{"formula": "β-Ge3N4", "case": "-2% equibiaxial strain in (10-10)", "xc": "r2SCAN", "lattice constant c [Å]": 3.019, "density [g/cm³]": 5.400, "mean distance to the nearest neighbour [Å]": 1.818, "shortest distance from N to its first shell of neighbours [Å]": 1.814, "longest distance from N to its first shell of neighbours [Å]": 1.843, "strain normal to the (10-10) plane [%]": 1.638, "expt.": "unstrained Ge3N4 (phase not stated): density 5.2 g/cm³; unstrained Ge3N4 (β, P63/m): a = 8.038, c = 3.074 Å"}
{"formula": "O4 Sn1 Ti1", "sg": "I4_1/amd, No. 141", "xc": "PBEsol", "volume [Å³ per atom]": 12.1}